Computed values

Task: estimate the GGA-PBEsol result for MoW2S9 (Cmmm).
Answer: DOS near EF (about ±0.4 eV) 0.584 states/eV per atom, GH 40.05 GPa and Young's modulus (Voigt–Reuss–Hill average) 102.1 GPa

Task: estimate the GGA-PBE result for Ni4MnFe3 (I4/mmm).
Answer: ΔHf -0.04 eV/atom

Task: estimate the GGA-PBEsol result for PtAg (P6_3/mmc).
Answer: ΔHf -0.04 eV/atom

Q: What does PET-OMat-S (machine-learned potential) give for CdZn4Se5 (I-4m2) (-0.8% [110] uniaxial strain)?
A: The strain energy per atom is 0.188 meV per atom and the uniaxial stress (tension positive) is -0.317 GPa.

Task: estimate the r²SCAN result for pyrite-type PtP2 (-1.5% biaxial strain parallel to (001)).
Answer: calculated direct band gap 1.856 eV

Task: estimate the GGA-PBEsol result for GeSi9C2 (Pm).
Answer: DOS near EF (about ±0.4 eV) 0.102 states/eV per atom

Q: What does PBE+U give for Ba2NiGe2O7 (P2_12_12)?
A: The V/N is 16.7 Å³/atom.

Measurements on unstrained Fe2S3 (phase not stated) find a density of 4.3 g/cm³ (293 K).
Task: estimate the GGA-PBEsol result for Fe2S3 (R-3c) (-1.5% uniaxial strain along [0001]).
Answer: lattice constant a 5.785 angstrom, length of lattice vector c 13.51 angstrom, ρ 5.291 g cm⁻³, ⟨dNN⟩ 2.208 angstrom, shortest S nearest-neighbour distance 2.208 angstrom and longest S bond length in the first coordination shell 2.231 angstrom

Q: What does MACE-MPA-0 (machine-learned potential) give for ZrTi2MoN4 (P4/mmm)?
A: The lowest optical phonon frequency at Γ (imaginary shown as negative) is 95.66 1/cm.

Task: estimate the PET-OMat-S (machine-learned potential) result for Ag3Cu3Sn2 (Pm).
Answer: ΔHf 0.03 eV/atom

Q: What does rev-vdW-DF2 give for Pt3NiSe4 (R3m)?
A: The ΔHf is -0.24 eV/atom.

Q: What does GGA-PBE give for Sr2CuWO6 (I4/m) (+3% uniaxial strain along [100], other dimensions held)?
A: The ⟨dNN⟩ is 2.100 angstrom, the shortest Cu nearest-neighbour distance is 2.026 angstrom and the longest Cu bond length in the first coordination shell is 2.042 angstrom.